Relaxed structures from a DFT study of interstitial Ar in MgZn7Se8 (F-43m)

They can include metastable forms and reference structures, such as a clean host or a free molecule. Learned potentials proposed many of the starting structures, and made any amorphous part.

A periodic cell (ArMg4Se32Zn28), relaxed in r2SCAN with forces of up to 0.12 eV/Å left:
65
Lattice="0 11.4043 0 -11.4043 0 0 0 0 11.4043" pbc="T T T"
Zn -0.009 5.742 0.002
Zn -8.566 8.555 0.023
Se -4.408 1.44 1.436
Ar -1.392 1.39 1.385
Se -1.442 4.406 1.438
Se -9.966 7.129 1.436
Se -7.13 9.965 1.431
Se -9.793 1.479 1.478
Se -7.159 4.285 1.465
Se -4.278 7.163 1.469
Se -1.471 9.795 1.469
Zn -8.527 5.738 2.849
Zn -5.747 2.88 2.874
Zn -2.88 5.744 2.877
Zn -11.395 8.508 2.885
Zn -5.739 8.527 2.85
Zn -8.51 11.392 2.885
Zn -11.297 2.943 2.962
Zn -2.946 11.285 2.951
Se -7.162 1.476 4.274
Se -9.882 4.312 4.303
Se -4.289 4.291 4.287
Se -7.142 7.145 4.304
Se -1.473 7.164 4.275
Se -4.311 9.883 4.307
Se -9.988 9.991 4.28
Se -1.433 1.436 4.405
Mg -5.728 0.013 5.722
Zn -8.531 2.854 5.736
Zn -2.875 2.877 5.743
Zn -5.712 5.705 5.708
Mg -0.003 5.734 5.721
Zn -2.855 8.526 5.737
Zn -8.579 8.576 5.716
Zn 0.001 11.399 5.746
Se -9.965 1.441 7.126
Se -7.144 4.307 7.142
Se -4.308 7.144 7.138
Se -1.438 9.964 7.128
Se -4.278 1.475 7.156
Se -1.468 4.285 7.153
Se -9.949 7.177 7.175
Se -7.172 9.953 7.168
Zn -8.551 0.022 8.543
Zn -11.399 2.887 8.508
Zn -5.738 2.853 8.527
Zn -2.853 5.737 8.523
Zn -2.888 11.394 8.508
Zn -8.582 5.711 8.58
Zn -0.025 8.548 8.551
Zn -5.719 8.576 8.575
Se -1.485 1.484 9.787
Se -4.31 4.315 9.877
Se -7.184 7.183 9.948
Se -9.926 9.93 9.916
Se -7.131 1.439 9.958
Se -9.993 4.285 9.991
Se -1.44 7.131 9.96
Se -4.284 9.991 9.986
Zn -2.972 2.953 11.303
Zn -5.745 0.001 11.401
Zn -8.51 2.886 11.395
Mg -5.73 5.737 11.403
Zn -2.886 8.509 11.393
Mg -11.363 11.369 11.351

A periodic cell (ArMg8Se64Zn56), relaxed in r2SCAN:
129
Lattice="-11.4043 0 11.4043 0 11.4043 11.4043 -11.4043 11.4043 0" pbc="T T T"
Mg -11.403 11.401 0
Zn -8.526 5.73 2.832
Zn -5.729 8.527 2.831
Zn -2.85 0.001 2.85
Zn -5.699 2.853 2.853
Zn -2.852 5.701 2.852
Zn -11.404 8.557 2.851
Zn -8.556 11.405 2.85
Se -4.275 4.275 4.275
Se -7.13 7.13 4.288
Se -9.979 9.978 4.274
Se -12.831 12.83 4.275
Zn -8.525 2.832 5.729
Zn -2.853 2.854 5.699
Mg -11.42 5.721 5.724
Zn -5.699 5.7 5.699
Zn -2.83 8.526 5.729
Zn -8.559 8.56 5.703
Zn -11.405 11.406 5.698
Mg -5.722 11.418 5.723
Se -7.13 4.287 7.131
Se -4.288 7.129 7.131
Se -12.829 9.963 7.11
Se -9.964 12.828 7.11
Se -15.665 12.865 7.139
Se -12.867 15.664 7.141
Se -9.94 7.164 7.163
Se -7.164 9.94 7.164
Zn -5.729 2.832 8.526
Zn -2.832 5.73 8.526
Zn -11.416 8.543 8.54
Zn -14.275 11.388 8.502
Zn -8.541 11.417 8.541
Zn -11.388 14.275 8.502
Zn -11.403 2.851 8.556
Zn -8.559 5.706 8.558
Zn -17.105 8.552 8.553
Zn -5.704 8.56 8.558
Zn -2.849 11.405 8.556
Zn -8.552 17.105 8.554
Se -12.87 12.869 9.793
Se -7.163 7.164 9.941
Se -9.911 9.912 9.911
Se -15.712 15.711 9.875
Se -9.978 4.273 9.979
Se -12.828 7.109 9.964
Se -15.678 9.975 9.977
Se -4.274 9.978 9.979
Se -18.545 12.828 9.968
Se -7.11 12.827 9.964
Se -9.977 15.676 9.977
Se -12.829 18.544 9.968
Mg -11.348 11.35 11.346
Zn -14.354 14.35 11.287
Zn -14.254 2.851 11.403
Zn -8.556 2.851 11.404
Zn -11.404 5.699 11.405
Mg -5.723 5.722 11.42
Zn -14.274 8.504 11.386
Zn -8.542 8.543 11.415
Zn -2.851 8.557 11.404
Zn -17.14 11.392 11.392
Zn -5.698 11.405 11.405
Zn -8.502 14.275 11.387
Zn -11.394 17.139 11.394
Se -12.831 4.274 12.832
Se -9.963 7.109 12.829
Se -18.547 9.965 12.83
Se -7.11 9.962 12.829
Se -15.792 12.825 12.832
Ar -12.779 12.779 12.779
Se -4.275 12.83 12.831
Se -12.83 15.791 12.833
Se -9.967 18.544 12.83
Se -15.664 7.14 12.864
Se -12.87 9.794 12.871
Se -21.351 12.861 12.861
Se -9.793 12.869 12.87
Se -18.577 15.652 12.861
Se -7.141 15.663 12.867
Se -15.655 18.576 12.86
Se -12.863 21.349 12.863
Zn -11.404 2.851 14.254
Zn -11.386 8.504 14.274
Zn -8.502 11.386 14.275
Zn -17.14 14.264 14.265
Zn -19.953 17.104 14.259
Zn -14.264 17.143 14.265
Zn -17.103 19.955 14.259
Zn -14.347 11.278 14.352
Zn -11.282 14.347 14.354
Se -21.346 15.644 15.644
Se -15.644 21.347 15.645
Se -12.864 7.139 15.665
Se -15.711 9.872 15.713
Se -9.975 9.973 15.679
Se -18.576 12.859 15.656
Se -7.139 12.864 15.665
Se -15.677 15.675 15.678
Se -9.873 15.71 15.713
Se -18.53 18.529 15.682
Se -12.859 18.576 15.656
Se -12.828 12.824 15.794
Zn -11.39 11.389 17.142
Zn -19.954 14.259 17.103
Zn -14.264 14.264 17.139
Mg -22.794 17.103 17.105
Zn -17.103 17.103 17.104
Zn -19.955 19.956 17.107
Zn -14.259 19.955 17.103
Mg -17.105 22.793 17.106
Se -12.829 9.964 18.548
Se -9.966 12.827 18.547
Se -18.53 15.679 18.531
Se -15.681 18.529 18.531
Se -15.654 12.859 18.576
Se -12.86 15.652 18.577
Se -21.345 18.562 18.565
Se -18.564 21.343 18.566
Zn -17.103 14.259 19.953
Zn -14.258 17.103 19.953
Zn -22.8 19.955 19.958
Zn -19.955 22.801 19.957
Se -15.643 15.643 21.347
Se -18.563 18.562 21.347
Se -12.86 12.86 21.352
Se -21.349 21.349 21.35
Mg -17.104 17.102 22.795
Zn -19.956 19.956 22.801

A periodic cell (ArMg4Se32Zn28), relaxed in r2SCAN:
65
Lattice="0 11.4043 0 -11.4043 0 0 0 0 11.4043" pbc="T T T"
Se -7.166 4.232 1.293
Se -4.212 1.382 1.357
Se -9.945 1.459 1.44
Se -1.418 4.287 1.385
Se -10.025 7.193 1.357
Se -7.117 9.99 1.384
Se -1.45 9.954 1.425
Se -4.227 7.178 1.456
Zn -5.628 2.747 2.738
Zn -8.656 5.764 2.719
Zn -0.05 2.826 2.81
Zn -2.8 5.726 2.827
Zn -5.672 8.614 2.824
Zn -0.02 8.586 2.843
Zn -8.576 11.358 2.811
Zn -2.819 11.387 2.839
Se -7.165 1.325 4.213
Se -10.086 4.24 4.209
Se -1.444 7.197 4.23
Se -4.205 9.967 4.231
Se -1.422 1.407 4.262
Ar -7.093 4.318 4.295
Se -4.115 4.289 4.262
Se -7.111 7.293 4.251
Se -9.994 9.983 4.262
Zn -8.661 2.751 5.75
Zn -2.797 2.858 5.7
Mg -0.011 5.743 5.709
Zn -8.537 8.608 5.694
Zn -2.817 8.589 5.681
Mg -5.663 11.395 5.71
Zn -0.014 11.388 5.677
Zn -5.588 5.822 5.81
Se -4.226 1.49 7.149
Se -9.911 7.18 7.145
Se -1.412 9.991 7.123
Se -10.026 1.379 7.172
Se -1.441 4.264 7.167
Se -4.198 7.207 7.181
Se -7.137 9.963 7.168
Se -7.116 4.288 7.27
Zn -2.848 0.023 8.525
Zn -11.379 8.554 8.525
Zn -5.673 2.851 8.594
Zn -0.017 2.877 8.563
Zn -8.554 5.731 8.593
Zn -2.815 5.704 8.572
Zn -5.698 8.589 8.575
Zn -8.525 11.388 8.56
Se -1.451 1.461 9.927
Se -4.204 4.257 9.943
Se -7.148 7.2 9.944
Se -9.941 9.954 9.925
Se -7.111 1.407 9.965
Se -9.997 4.293 9.966
Se -1.408 7.156 9.959
Se -4.244 9.994 9.963
Zn -8.581 2.822 11.337
Mg -11.393 0.01 11.384
Zn -2.821 2.864 11.374
Mg -5.668 5.736 11.366
Zn -0.022 5.708 11.371
Zn -2.849 8.549 11.396
Zn -8.541 8.585 11.374
Zn -5.695 11.384 11.371

A periodic cell (ArMg4Se32Zn28), relaxed in HSE06:
65
Lattice="0 11.4043 0 -11.4043 0 0 0 0 11.4043" pbc="T T T"
Mg -5.732 5.74 0.002
Zn -0.007 5.736 0.003
Zn -8.559 8.554 0.015
Se -4.391 1.439 1.433
Ar -1.389 1.387 1.383
Se -1.441 4.389 1.438
Se -9.968 7.135 1.431
Se -7.136 9.968 1.431
Se -9.816 1.477 1.475
Se -7.156 4.284 1.46
Se -4.28 7.162 1.466
Se -1.469 9.816 1.466
Zn -8.532 5.739 2.845
Zn -5.743 8.532 2.848
Zn -5.743 2.876 2.87
Zn -2.876 5.739 2.872
Zn -11.397 8.515 2.879
Zn -8.518 11.394 2.88
Zn -11.297 2.95 2.965
Zn -2.951 11.286 2.952
Se -7.162 1.472 4.275
Se -9.883 4.323 4.315
Se -4.288 4.289 4.284
Se -7.141 7.142 4.299
Se -1.471 7.163 4.276
Se -4.321 9.885 4.316
Se -9.988 9.989 4.282
Se -1.435 1.438 4.388
Mg -5.73 0.017 5.726
Zn -8.536 2.851 5.739
Zn -2.873 2.874 5.739
Zn -5.71 5.706 5.707
Mg -0.007 5.738 5.726
Zn -2.854 8.532 5.74
Zn -8.573 8.573 5.712
Zn -0.001 11.403 5.741
Se -9.967 1.437 7.133
Se -7.142 4.304 7.139
Se -4.304 7.142 7.138
Se -1.435 9.967 7.132
Se -4.28 1.472 7.157
Se -1.464 4.285 7.152
Se -9.949 7.176 7.173
Se -7.17 9.955 7.166
Zn -8.553 0.016 8.549
Zn -11.401 2.882 8.515
Zn -5.743 2.85 8.532
Zn -2.85 5.738 8.528
Zn -2.884 11.395 8.514
Zn -8.577 5.71 8.573
Zn -5.716 8.574 8.57
Zn -0.019 8.551 8.553
Se -1.482 1.479 9.811
Se -4.32 4.323 9.879
Se -7.178 7.178 9.945
Se -9.924 9.926 9.918
Se -7.136 1.437 9.963
Se -9.991 4.285 9.987
Se -1.435 7.134 9.963
Se -4.286 9.99 9.985
Zn -2.972 2.955 11.299
Mg -11.356 11.362 11.347
Zn -5.744 0.001 11.402
Zn -8.519 2.882 11.397
Zn -2.883 8.515 11.394

A periodic cell (ArMg4Se32Zn28), relaxed in DD-RSH-CAM:
65
Lattice="0 11.4043 0 -11.4043 0 0 0 0 11.4043" pbc="T T T"
Mg -5.731 5.741 0
Zn -0.006 5.737 0.001
Zn -8.561 8.556 0.014
Se -4.389 1.438 1.434
Ar -1.392 1.39 1.386
Se -1.441 4.386 1.439
Se -9.967 7.133 1.431
Se -7.136 9.967 1.431
Se -9.823 1.47 1.469
Se -7.149 4.291 1.452
Se -4.287 7.155 1.459
Se -1.463 9.823 1.459
Zn -8.532 5.736 2.846
Zn -5.741 8.533 2.849
Zn -5.743 2.876 2.87
Zn -2.877 5.74 2.873
Zn -11.396 8.515 2.88
Zn -2.945 11.294 2.945
Zn -8.518 11.394 2.881
Zn -11.304 2.945 2.957
Se -7.156 1.465 4.282
Se -9.894 4.326 4.318
Se -4.288 4.289 4.285
Se -7.142 7.142 4.3
Se -1.464 7.156 4.283
Se -4.324 9.896 4.32
Se -9.988 9.989 4.282
Se -1.435 1.437 4.385
Mg -5.73 0.016 5.725
Zn -8.537 2.852 5.737
Zn -2.873 2.875 5.739
Zn -5.711 5.707 5.708
Mg -0.005 5.739 5.725
Zn -2.855 8.533 5.737
Zn -8.572 8.573 5.713
Zn 0 11.402 5.742
Se -9.967 1.436 7.133
Se -7.143 4.304 7.14
Se -1.457 4.291 7.145
Se -4.305 7.142 7.139
Se -1.435 9.966 7.132
Se -4.286 1.464 7.15
Se -9.956 7.17 7.167
Se -7.164 9.962 7.16
Zn -11.4 2.883 8.514
Zn -5.74 2.852 8.533
Zn -2.851 5.736 8.529
Zn -2.885 11.394 8.514
Zn -8.554 0.014 8.55
Zn -8.577 5.711 8.573
Zn -5.717 8.574 8.569
Zn -0.018 8.553 8.555
Se -1.476 1.473 9.818
Se -4.324 4.326 9.89
Se -9.934 9.936 9.928
Se -7.136 1.436 9.963
Se -9.992 4.284 9.988
Se -1.436 7.133 9.963
Se -7.173 7.173 9.952
Se -4.286 9.99 9.985
Zn -2.964 2.95 11.306
Zn -5.744 0 11.401
Zn -8.518 2.883 11.396
Zn -2.884 8.515 11.392
Mg -11.361 11.369 11.352
